{"compound": "adsorbate-free Cu(111)", "system": "surface Cu atom (bonded to 9 Cu, and to Cl of the adsorbate; 0.1 Å above the adsorbate-free surface's top heavy atom) beside intact adsorbed AsCl3, coverage 1.14 × 10¹⁴ cm⁻²", "method": "r2SCAN ΔSCF on r2SCAN+rVV10 geometries", "remark": "its lab check passed, but had no case like this; at best metastable, as a reacted form is lower", "Cu 2p3/2 core-level binding energy relative to E_F (calibrated against one experimental peak) [eV]": 932.61, "Cu 2p3/2 chemical shift referenced to the substrate's own Cu 2p3/2 line [eV]": -0.19, "initial-state contribution to the Cu 2p3/2 core-level shift relative to the substrate peak [eV]": -0.26, "relaxation contribution to the Cu 2p3/2 chemical shift with respect to the substrate peak [eV]": 0.07}